First-principles data

Q: What does G0W0@ωB97X-D3(BJ)//ωB97X-D3(BJ) give for gaseous MoO2(NMe2)2 (name: bis(dimethylamido)dioxomolybdenum) (remark: not checked against measurements)?
A: The ionization energy of occupied level 7, counted from the highest, degenerate levels grouped is 12.5 eV, the ionization energy of occupied level 8, counted from the highest, degenerate levels grouped is 13.1 eV, the ionization energy of occupied level 9, counted from the highest, degenerate levels grouped is 13.2 eV, the ionization energy of occupied level 10, counted from the highest, degenerate levels grouped is 13.5 eV, the ionization energy of occupied level 11, counted from the highest, degenerate levels grouped is 13.5 eV and the ionization energy of occupied level 12, counted from the highest, degenerate levels grouped is 13.8 eV.